DFT results

## Nb$_{6}$C$_{2}$ON$_{3}$ in Cm, +2.4% (001) biaxial strain, out-of-plane dimension fixed
PBEsol results
calculated band gap: 0.00 eV

## Hf$_{2}$NbV$_{5}$S$_{12}$ in P1
DD-r2SCANH+SOC results
calculated band gap: 1.12 eV

## PtZn$_{2}$ in I4/mmm
SCAN results
calculated band gap: 0.00 eV

## MgZrNi$_{2}$ in Fm-3m, sheared by +0.75% between the [001] and [110] axes
vdW-DF2 results
calculated band gap: 0.00 eV

## In2Ga2AlAs5 in R3m, on the lattice of In2Ga2AlP5
GW (G0W0@HSE06) results
calculated band gap: 1.65 eV

## TaNb5S6 in P-31m, +3% biaxial strain in the (0001) plane
HSE06 results
calculated band gap: 0.00 eV

## ZnMnSn in P4/nmm
HSE06 results
remark: not the ground state
calculated band gap: 0.00 eV

## InAu$_{2}$AsS$_{4}$ in P1, lattice fixed to that of InAu$_{2}$AsSe$_{4}$
PBEsol results
calculated band gap: 1.23 eV

## GeSi2 in P-3m1, +1.5% biaxial strain in the (0001) plane
evGW0@r2SCAN results
calculated band gap: 0.97 eV

## Au4CaSrY2Zn4 in C2/m, +2.4% biaxial strain in the (001) plane
HISS results
calculated band gap: 0.00 eV

## ordered Cd$_{0.375}$Zn$_{0.625}$S in P3m1, lattice fixed to that of Mg$_{3}$Zn$_{5}$S$_{8}$
PBEsol+D3 results
calculated band gap: 1.33 eV

## magnesium acetylide (MgC$_{2}$) in P6/mmm, lattice fixed to that of MgB$_{2}$
BLYP results
calculated band gap: 0.00 eV